DFT results

formula & space group & case & method & result \\
\hline
4H-SiC & P63mc & C on Si's site next to a vacancy of Si, 4H polytype, charge -3, spin 1/2, on the hexagonal site of Si and the quasi-cubic site of Si, about Cs symmetry, nucleus: C with 4 Si at 1.87 to 1.91 Å, 2.91 Å from the atom with the most spin, mean of 2 alike & HSE06 & carbon-13 contact hyperfine coupling 22.4 MHz; b(¹³C) (where A∥ = a + 2b) 3.41 MHz; Voronoi atomic spin population ρ 0.033 electrons; l = 0 projected spin population in the atom's PAW sphere 0.004 electrons; N$_{p}$↑ − N$_{p}$↓ in the atom's PAW sphere 0.017 electrons \\
C & Fd$\bar{3}$m & F substitutional ($\mathrm{F_{C}}$), charge -1, spin 1, about C3v symmetry, nucleus: C with 3 C at 1.46 to 1.48 Å, with the most spin, mean of 3 alike & PBEsol on HSE06 geometries & carbon-13 contact hyperfine coupling 60.2 MHz; b(¹³C) (where A∥ = a + 2b) 26.4 MHz; Voronoi atomic spin population ρ 0.444 electrons \\